When Ba₂CrRuO₆ [P6₃mc] is calculated with r²SCAN, the density is 6.60 g cm⁻³ and the E_coh per atom is 5.44 eV atom⁻¹.